According to r2SCAN, a Zn atom (bonded to 5 O; 3.71 Å from the defect) at an O vacancy holding two H (charge +2; as one H on metal and a hydroxyl; the missing O was bonded to 2 In, 1 Ga and 1 Zn; nearest metals In at 2.0 Å, In at 2.2 Å, Ga at 2.2 Å, Zn at 2.9 Å and Ga at 3.4 Å) in amorphous In-Ga-Zn oxide (In:Ga:Zn = 3:1:2) (remark: not checked against measurements; a learned potential made the glass; without the cell's charged background, about 0.2 eV higher per unit of positive charge; with the core hole its sign may differ) has an initial-state Zn 1s binding energy relative to the average for zinc in the defect-free film of 0.15 eV and a ΔE_B(Zn 1s, initial state) with respect to the same site in the defect-free cell of 0.03 eV.
According to r2SCAN, a Zn atom (bonded to 3 O; 3.43 Å from the defect) at interstitial H (charge -1; as H on metal; nearest metals In at 1.7 Å, Zn at 3.0 Å, Ga at 3.2 Å, Zn at 3.4 Å and Zn at 3.5 Å) in amorphous InGaZnO4 (cooled at 270 K/ps) (remark: not checked against measurements; a learned potential made the glass; usually not the lowest form at this charge; without the cell's charged background, about 0.2 eV higher per unit of positive charge; with the core hole its sign may differ) has an initial-state Zn 1s binding energy relative to the average for zinc in the defect-free film of 0.26 eV and a ΔE_B(Zn 1s, initial state) with respect to the same site in the defect-free cell of 0.06 eV.
According to r2SCAN, a Zn atom (bonded to 4 O; 2.93 Å from the defect) at interstitial H (charge +1; as a hydroxyl; nearest metals Zn at 2.3 Å, Zn at 2.3 Å, Zn at 2.7 Å, Zn at 2.7 Å and Ga at 2.8 Å) in amorphous In-Ga-Zn oxide (In:Ga:Zn = 2:1:3) (remark: not checked against measurements; a learned potential made the glass; without the cell's charged background, about 0.2 eV higher per unit of positive charge; with the core hole its sign may differ) has an initial-state Zn 1s binding energy relative to the average for zinc in the defect-free film of 0.18 eV and a ΔE_B(Zn 1s, initial state) with respect to the same site in the defect-free cell of -0.11 eV.
According to r2SCAN, a Zn atom (with a share of the trapped electrons; neighbours O at 1.95, 1.98 and 2.10 Å; nearest metal Zn at 2.51 Å; 1.63 Å from the defect) at an O vacancy (charge 0; the missing O was bonded to 2 In and 2 Zn; nearest metals Zn at 1.6 Å, In at 2.0 Å, Zn at 2.2 Å, In at 2.6 Å and Zn at 2.7 Å) in amorphous oxide of In and Zn in the atomic ratio 1:3 (remark: not checked against measurements; a learned potential made the glass; it may ionize in a larger cell; with the core hole its sign may differ) has an initial-state Zn 1s binding energy relative to the average for zinc in the defect-free film of 0.84 eV and a ΔE_B(Zn 1s, initial state) with respect to the same site in the defect-free cell of 0.82 eV.
According to r2SCAN, a Zn atom (bonded to 4 O; 2.96 Å from the defect) at an O vacancy holding two H (charge +2; as one H on metal and a hydroxyl; the missing O was bonded to 2 In and 2 Zn; nearest metals Zn at 1.9 Å, In at 2.0 Å, In at 2.3 Å, Zn at 3.0 Å and Zn at 3.5 Å) in amorphous oxide of In and Zn in the atomic ratio 1:2 (remark: not checked against measurements; a learned potential made the glass; without the cell's charged background, about 0.2 eV higher per unit of positive charge; with the core hole its sign may differ) has an initial-state Zn 1s binding energy relative to the average for zinc in the defect-free film of 0.05 eV and a ΔE_B(Zn 1s, initial state) with respect to the same site in the defect-free cell of -0.12 eV.
At the r2SCAN level, a Zn atom (bonded to 4 O; to 5 O without the defect; 3.58 Å from the defect) at interstitial H (charge +1; as a hydroxyl; nearest metals Zn at 2.4 Å, In at 2.7 Å, Ga at 2.8 Å, In at 2.8 Å and Zn at 3.0 Å) in amorphous In-Ga-Zn oxide (In:Ga:Zn = 5:1:3) (remark: not checked against measurements; a learned potential made the glass; without the cell's charged background, about 0.2 eV higher per unit of positive charge; with the core hole its sign may differ) shows an initial-state Zn 1s binding energy relative to the average for zinc in the defect-free film of -0.07 eV and a ΔE_B(Zn 1s, initial state) with respect to the same site in the defect-free cell of 0.11 eV.
According to r2SCAN, a Zn atom (bonded to 5 O; 3.60 Å from the defect) at interstitial H (charge +1; as a hydroxyl; nearest metals Zn at 2.3 Å, Zn at 2.5 Å, Ga at 2.5 Å, In at 2.9 Å and Ga at 3.0 Å) in amorphous oxide with a metal composition of In:Ga:Zn = 1:1:2 (remark: not checked against measurements; a learned potential made the glass; without the cell's charged background, about 0.2 eV higher per unit of positive charge; with the core hole its sign may differ) has an initial-state Zn 1s binding energy relative to the average for zinc in the defect-free film of 0.11 eV and a ΔE_B(Zn 1s, initial state) with respect to the same site in the defect-free cell of 0.22 eV.
According to r2SCAN, a Zn atom (bonded to 4 O; 3.44 Å from the defect) at an O vacancy holding one H (charge +1; as H on metal; the missing O was bonded to 1 In, 1 Ga and 2 Zn; nearest metals In at 1.9 Å, Zn at 2.0 Å, Zn at 2.1 Å, Ga at 2.2 Å and Ga at 3.6 Å) in amorphous oxide with a metal composition of In:Ga:Zn = 2:1:1 (remark: not checked against measurements; a learned potential made the glass; without the cell's charged background, about 0.2 eV higher per unit of positive charge; with the core hole its sign may differ) has an initial-state Zn 1s binding energy relative to the average for zinc in the defect-free film of -0.43 eV and a ΔE_B(Zn 1s, initial state) with respect to the same site in the defect-free cell of 0.03 eV.
According to r2SCAN, a Zn atom (bonded to 3 O; to 4 O without the defect; 1.70 Å from the defect) at an O vacancy (charge 0; the missing O was bonded to 1 In and 3 Zn; nearest metals In at 1.5 Å, Zn at 1.7 Å, Zn at 2.4 Å, Zn at 2.4 Å and In at 3.4 Å) in amorphous oxide of In and Zn in the atomic ratio 1:1 (remark: not checked against measurements; a learned potential made the glass; with the core hole its sign may differ) has an initial-state Zn 1s binding energy relative to the average for zinc in the defect-free film of 0.72 eV and a ΔE_B(Zn 1s, initial state) with respect to the same site in the defect-free cell of 0.74 eV.
At the r2SCAN level, a Zn atom (neighbours O at 1.98, 2.00, 2.02 and 2.07 Å; nearest metal Ga at 3.03 Å) in amorphous oxide with a metal composition of In:Ga:Zn = 1:3:2 (defect-free, melt-quenched sample 3) (remark: not checked against measurements; a learned potential made the glass) shows an initial-state Zn 1s binding energy relative to the average for zinc in the defect-free film of -0.29 eV.
According to r2SCAN, a Zn atom (bonded to 4 O; 2.66 Å from the defect) at interstitial H (charge -1; as a hydroxyl; nearest metals Zn at 2.4 Å, Zn at 2.4 Å, Zn at 2.6 Å, Zn at 2.7 Å and In at 2.7 Å) in amorphous oxide with a metal composition of In:Ga:Zn = 1:3:6 (remark: not checked against measurements; a learned potential made the glass; it may ionize in a larger cell; metals trap two of the electrons, and in HSE06 such forms are almost never as stable as charge +1; without the cell's charged background, about 0.2 eV higher per unit of positive charge; with the core hole its sign may differ) has an initial-state Zn 1s binding energy relative to the average for zinc in the defect-free film of 0.13 eV and a ΔE_B(Zn 1s, initial state) with respect to the same site in the defect-free cell of 0.13 eV.
At the r2SCAN level, a Zn atom (bonded to 5 O; to 4 O without the defect; 2.46 Å from the defect) at interstitial H (charge +1; as a hydroxyl; nearest metals Zn at 2.5 Å, Zn at 2.5 Å, In at 2.5 Å, Ga at 2.8 Å and Ga at 2.8 Å) in amorphous oxide with a metal composition of In:Ga:Zn = 4:2:3 (remark: not checked against measurements; a learned potential made the glass; without the cell's charged background, about 0.2 eV higher per unit of positive charge; with the core hole its sign may differ) shows an initial-state Zn 1s binding energy relative to the average for zinc in the defect-free film of 0.09 eV and a ΔE_B(Zn 1s, initial state) with respect to the same site in the defect-free cell of 0.18 eV.